DFT results

Calculations on N on O's site in amorphous In-Ga-Zn oxide (In:Ga:Zn = 2:3:1) (mean over sites) with HISS (remark: a learned potential made the glass; not checked against measurements, and a related check on crystals missed; a single hole may be bound too weakly) yield a donor ionization energy (0/+) of 1.44 eV, a trap depth Ec − Et (−/0) of 1.47 eV, a trap level Et − Ev (0/+) of 2.16 eV and an acceptor ionization energy (−/0) of 2.12 eV.
With scalar-relativistic LDA, we obtain for an isolated neutral B–V atom pair (lowest electronic state found, spin-unrestricted) (remark: unlike r2SCAN's) a net number of unpaired electrons at 0.125 Å of 2, a net number of unpaired electrons at 0.15 Å of 2, a net number of unpaired electrons at 0.2 Å of 2, a net number of unpaired electrons at 0.25 Å of 2, a net number of unpaired electrons at 0.3 Å of 2 and a net number of unpaired electrons at 0.35 Å of 2.
Calculations on gaseous CF3CH2I (name: 1,1,1-trifluoro-2-iodoethane) with B2GP-PLYP-D3(BJ)//ωB97X-D3(BJ) yield a vertical ionization energy of 9.85 eV and an adiabatic ionization potential of 9.76 eV.
Calculations on an In atom (bonded to 5 O; 3.90 Å from the defect) at an O vacancy holding one H (charge +1; as H on metal; the missing O was bonded to 1 In and 2 Ga; nearest metals Ga at 1.8 Å, Ga at 2.0 Å, In at 2.5 Å, In at 3.2 Å and Zn at 3.2 Å) in a-InGaZnO4 (cooling rate 270 K/ps) with HSE06 on r2SCAN geometries (remark: such values missed their lab check, which had only other elements; a learned potential made the glass; includes a lasting rearrangement of the glass) yield a ¹¹⁵In NQCC (C_Q) of -271 MHz.
Calculations on the reaction O-[C5H13O2Si]* + HfCp(NMe2)3 → O-Hf(C5H5)(NMe2)2* + [C5H13O2Si]NMe2* (HfCp(NMe2)3 = (cyclopentadienyl)tris(dimethylamido)hafnium) at a full inhibitor layer of trimethoxy(propyl)silane (bound by Si(nPr)(OMe)3 + H* → SiC5H13O2* + CH4O; 2.5 per nm²), less one molecule per cell, on a-HfO2 with a surface OH coverage of 6.7 per nm² (1.19 nm² cell, gas at 10 Pa) with transition-state theory on ωB97M-V//r2SCAN+rVV10 (remark: not checked against measurements; a higher saddle may lie on the way; an unconfirmed saddle; one patch of a glass that a learned potential made; with estimated vibrations) yield a log10 of the forward rate constant from the adsorbed state (s⁻¹) at 250 °C of -7.9.
Calculations on C on O's site next to Ga on Si's site in α-quartz SiO2 (space group P3221) (charge -1, spin 1, about C1 symmetry, nucleus: O with 2 Si at 1.61 to 1.62 Å, 3.1 Å from the atom with the most spin) with r2SCAN on HSE06 geometries (remark: in a test radical the isotropic part was over 25% off the all-electron value) yield a Fermi contact hyperfine coupling a_iso of ¹⁷O of -3.29 MHz and an axial component of the ¹⁷O hyperfine tensor, (A∥ − A_iso)/2 of -1.57 MHz.
Calculations on Ge migration by the interstitial mechanism in wurtzite AlN (space group P63mc) (path: the lowest for long-range travel within one plane, charge 0) with HSE (remark: a rival form or path lies close; not checked against measurements) yield a migration volume (positive if pressure raises the barrier) of -0.3 Å^3, a ∂Em/∂ε_biax in the (001) plane, tensile strain positive of 28 meV/%, a lower limit over orientations of the slope of hopping barrier versus tensile strain, uniaxial loading along [100] of -83 meV/% and a maximum strain derivative of the migration barrier over orientations, uniaxial stress along [100] (tensile strain positive) of 196 meV/%.
Calculations on Al(OH)⁺ formation from gas-phase AlF(OH) (e⁻ + AlF(OH) → Al(OH)⁺ + F + 2e⁻) with B2GP-PLYP-D3(BJ)//ωB97X-D3(BJ) (remark: not checked against measurements) yield a 0 K thermochemical threshold energy of 13.50 eV.
With r2SCAN+rVV10//rev-vdW-DF2, we obtain for scission of surface-bound RuO3(OH) into surface-bound RuO3 and OH on Ru(10-11) (remark: the same calculation in rev-vdW-DF2 missed its lab check; a bond is so stretched that an adsorbate may be little more than its pieces) a forward barrier Ea,fwd, referenced to the adsorbed reactant of 0.52 eV.
With r2SCAN+rVV10, we obtain for the reaction [C4H7O2]* + MoO2Cl2 → Cl* + [C4H7O2]MoO2Cl at a full inhibitor layer of butanoic acid (bound by nPrCOOH + NH2* → C4H7O2* + NH3; 4.3 per nm²), less one molecule per cell, on a-Si3N4 surface bearing 4.3 NH2 groups and 4.3 NH groups per nm² (1.16 nm² cell) (remark: an unconfirmed saddle; one patch of a glass that a learned potential made; the slab has a lower form) a transition-state Mo–O distance (reacting atoms) of 2.11 Å, a transition-state Cl–Si distance (reacting atoms) of 2.17 Å, a transition-state Mo–Cl distance (reacting atoms) of 2.91 Å and a transition-state O–Si distance (reacting atoms) of 2.28 Å.
Calculations on a polar o-phase (Pca21) HfO2 (001) film with 6 layers of metal ions and vacuum on both sides (polar axis c, 1×2 cell, with 2 × (OH⁻ added on the positive face and H⁺ added on the negative face), doped with 2 In for Hf and 1 O vacancy per 52 Å² cell, dopants in the outermost cation layer at the polarization's positive face) with r2SCAN on r2SCAN+rVV10 geometries (remark: not checked against measurements; includes a lasting rearrangement of the host) yield a solution energy (taking up bixbyite In2O3 and giving off monoclinic HfO2) of -0.030 eV per In.
Calculations on the reaction Si-H + NH3 → Si-NH2 + H2 of one molecule with one Si-H bond in non-crystalline SiC hydrogenated to 42 at.% H (cell formula Si40C44H60) (at one 1.49 Å bond picked as typical, with the attacked Si bonded to 1 H, 2 C and 1 Si, and the leaving H to 1 Si) with PBE0-D3(BJ) on r2SCAN+rVV10 geometries (remark: not checked against measurements; the glass is a bond-switching model) yield an energy of the molecular precursor state relative to the gas-phase molecule plus the empty glass of -0.14 eV.
Calculations on the reaction SiHCl3(g) → SiHCl2* + Cl* (dissociative adsorption) at the two atoms of one dimer (bare Si and bare Si) on strained Si0.5Ge0.5(001)-(2×1):H, lattice-matched in plane to Si (−2.0%), with the reaction site excluded from the H coverage (2.36 nm² cell) with transition-state theory on HSE06-D3(BJ)//r2SCAN+rVV10 (remark: r2SCAN+rVV10 missed its lab check on barriers; one random arrangement of the alloy) yield a common logarithm of the rate constant in s⁻¹ for the adsorbed reactant to cross the barrier at 800 °C of 10.7 and a common logarithm of the rate constant in s⁻¹ for the adsorbed reactant to cross the barrier at 1000 °C of 10.9.
With a collision-limit estimate on r2SCAN-D4//PBE0-D3(BJ), we obtain for the gas-phase reaction TaCl(OH)4 → Ta(OH)4 + Cl (remark: not checked against measurements) a log10 of the upper-bound first-order rate constant (s⁻¹) in the high-pressure limit at 200 °C of -31.2, a log10 of the upper-bound first-order rate constant (s⁻¹) in the high-pressure limit at 300 °C of -22.6 and a log10 of the upper-bound first-order rate constant (s⁻¹) in the high-pressure limit at 400 °C of -16.6.
Calculations on V_O in a-In-Ga-Zn-O (In:Ga:Zn = 2:1:2) (Fermi level at the conduction band minimum, against ½O2) with HSE06 (relaxed in HSE06) (remark: a learned potential made the glass; not checked against measurements) yield a standard deviation across samples of the minimum formation energy plus long-range diffusion barrier, charge +2 of 0.14 eV.
With RPBE//r2SCAN+rVV10, we obtain for the reaction MoOCl4 → MoOCl3* + Cl* on bare Co(0001) (0.84 nm² cell) (remark: r2SCAN+rVV10 missed its lab check on barriers; a lower path may exist; its electronic state is in doubt) an energy of the transition state with respect to the separated reactants of -1.18 eV.
Calculations on a substitutional palladium impurity at the aluminum site (Pd_Al) in α-Al2O3 (space group R-3c, no. 167) (net spin 2 μB at charge -1 and 1 μB at charge -2) with HSE yield a configuration-coordinate difference ΔQ between the q = -1 and q = -2 equilibrium geometries of 2.74 amu^½ Å and a maximum ionic displacement between the -1 and -2 charge states of 0.22 Å.
Calculations on a substitutional iridium impurity (Ir_Si) in diamond cubic Si (charge 0, spin 1/2, about C3v symmetry, nucleus: Si with 4 Si at 2.36 Å, 7.79 Å from the atom with the most spin, mean of 3 alike) with HSE (remark: rough, as it's sensitive to the k-mesh; the isotropic part lacks core polarization) yield a smallest-magnitude principal value of the ²⁹Si hyperfine tensor of -2.45 MHz, a ²⁹Si principal hyperfine coupling constant (intermediate in magnitude) of -2.64 MHz and a ²⁹Si HF tensor principal value Aii (largest in magnitude) of -5.48 MHz.
Calculations on W at the Σ11(113)[1-10] STGB in bcc Mo (substituting for Mo, 3.04 solute atoms per nm²) with r²SCAN (remark: the solute's site lies off the boundary plane) yield a shortest W–Mo interatomic distance of 2.67 Å, a Bader charge of the W solute of -0.14 e and a grain boundary expansion relative to the clean boundary, measured along the boundary normal of 0.01 Å.
Calculations on interstitial O in amorphous In-Zn oxide (In:Zn = 1:3) (at a site where it rests at charge 0 as a peroxide ion, with O bonded to Zn at 2.08 Å, In at 2.27 Å, and O bonded to Zn at 2.02 Å, Zn at 2.02 Å, Zn at 2.05 Å) with HSE (remark: a learned potential made the glass; not checked against measurements, and a related check on crystals missed; one site in one model; includes a lasting rearrangement of the glass) yield a trap level Et − Ev (2−/0) of 1.32 eV.
Calculations on the aqueous cleavage of the Si-O bond of Si(OH)3-OSO2OH (a cluster model of SiO2 in sulfuric acid) by OH⁻ (3 further explicit waters, etchant at 1 mol/L, an alternative to the lowest path found, associative path) with PBE0-D3(BJ)/SMD//B3LYP-D4 (remark: this method missed its lab check) yield an overall free-energy barrier ΔG‡ (25 °C, largest climb from the reactants or any earlier minimum) of 48.0 kJ/mol.
Calculations on gaseous Zn(hfac) (name: (hexafluoroacetylacetonato)zinc) with ωB97M-V//ωB97X-D3(BJ) (remark: not checked against measurements) yield an adiabatic ionization potential of 7.81 eV.
Calculations on gaseous MoH2CpI with ωB97M-V//ωB97X-D3(BJ) yield a relative energy of the triplet state (singlet taken as zero) of 25.6 kJ/mol.
With r2SCAN on r2SCAN+rVV10 geometries, we obtain for a Si atom (bonded to 2 O and 2 C; one of 4 alike) of gaseous octamethylcyclotetrasiloxane (OMCTS) (isolated molecule) a ground-state Bader charge of Si of 3.03 e and a Bader atomic charge q(Si) in the core-hole final state, hole charge counted of 2.62 e.
With ωB97M-V/SMD//B3LYP-D4, we obtain for the first intermediate in the aqueous cleavage of the Al-O bond of Al(OH)2(H2O)-OSi(OH)3 (a cluster model of a silicate of Al) by H3PO4 (3 further explicit waters, etchant at 1 mol/L, a path on which the metal first binds the new group; at this point: with the bond whole and a new group other than water on the metal) a WBI of the Al–O bond to the leaving group of 0.56, a partial charge on the central Al from IAO population analysis of 1.51 e and an IAO-derived partial atomic charge on the O being displaced of -1.07 e.
With r²SCAN, we obtain for an H atom (of a hydroxyl; nearest O at 0.974 and 2.12 Å; its O has In at 2.14 Å (which has 5 O), In at 2.22 Å (6 O)) at interstitial H (charge -1; as a hydroxyl; nearest metals In at 2.6 Å, In at 2.7 Å, In at 3.0 Å, Zn at 3.0 Å and In at 3.2 Å) in amorphous In-Ga-Zn oxide (In:Ga:Zn = 4:2:3) (remark: such values missed their lab check, which had only other elements; a learned potential made the glass; metals trap two of the electrons, and in HSE06 such forms are almost never as stable as charge +1) a ²H C_Q of 0.274 MHz and an asymmetry parameter η of the electric field gradient tensor of 0.02.
With r2SCAN+rVV10, we obtain for the reaction [C4H11O3P]* + Ru(tmm)(CO)3 → [C4H11O3P]Ru(tmm)(CO)2* + CO (Ru(tmm)(CO)3 = tricarbonyl(trimethylenemethane)ruthenium) at a full inhibitor layer of butylphosphonic acid (bound by BuPO3H2 → PC4H10O3* + ½ H2; 5.4 per nm²) on bare W(110) (1.48 nm² cell) (remark: not checked against measurements; from a constrained structure, not a true saddle) an energy of the transition state with respect to the separated reactants of 6.18 eV and an activation barrier relative to the adsorbed state of 6.66 eV.
With r2SCAN+rVV10//rev-vdW-DF2, we obtain for the reaction Ni(cyclo[CCHCHCHCH])* → Ni* + cyclo[CCHCHCHCH]* on Ni/Si-terminated NiSi(111) (remark: the same calculation in rev-vdW-DF2 missed its lab check; the saddle is mainly another motion than the bond's breaking) a forward barrier Ea,fwd, referenced to the adsorbed reactant of 1.13 eV.
Calculations on B migration by the vacancy mechanism in 3C-SiC (space group F-43m) (path: the lowest for long-range travel, on C's site, paired with a vacancy of C, charge +1) with r²SCAN (remark: a rival form or path lies close; not checked against measurements) yield a migration barrier at a hydrostatic volumetric strain of -1.5% of 5.635 eV, a migration barrier at a hydrostatic volumetric strain of +1.5% of 5.501 eV, a minimum hopping barrier among orientations at ε_biaxial = -2% in the (001) plane of 5.020 eV, a minimum hopping barrier among orientations at ε_biaxial = +2% in the (001) plane of 5.066 eV, a migration energy at -1% strain under uniaxial stress along [110], most favorable orientation of 5.421 eV and a migration energy at +1% strain under uniaxial stress along [110], most favorable orientation of 5.385 eV.
Calculations on a single copper adatom on copper (100) with tin on a quarter of the top-layer lattice sites with transition-state theory on RPBE with r2SCAN+rVV10's prefactor (remark: not checked against measurements; the adatom is partly embedded, or the surface buckles under it; probably depends on the cell's size; the added element's arrangement is assumed; the prefactor is assumed, and may be tenfold off) yield an exchange frequency per pathway with a surface atom at 25 °C of 3.6e+06 s⁻¹, an exchange frequency per pathway with a surface atom at 100 °C of 6.4e+07 s⁻¹, an exchange frequency per pathway with a surface atom at 250 °C of 1.7e+09 s⁻¹ and an exchange frequency per pathway with a surface atom at 400 °C of 1.1e+10 s⁻¹.
With r2SCAN-D4//ωB97X-D3(BJ), we obtain for the gas-phase dissociative electron attachment e⁻ + VH → V + H⁻ (remark: not checked against measurements; a ground state's spin is unsure) a 0 K thermochemical threshold energy of 2.38 eV.
Calculations on N_O in amorphous In-Ga-Zn-O (In:Ga:Zn = 5:1:6) (at an O site originally bonded to Zn at 1.94 Å, Zn at 1.97 Å, Zn at 2.03 Å, In at 2.10 Å) with HSE06 (relaxed in HSE06) (remark: a learned potential made the glass; not checked against measurements, and a related check on crystals missed; one site in one model) yield an O vacancy filling energy relative to ½N2 (q = 0 empty, q = -1 filled, EF at the CBM, negative if exothermic) of 1.15 eV and an O vacancy filling energy relative to ½N2 (q = +2 empty, q = -1 filled, EF at the CBM, negative if exothermic) of 1.71 eV.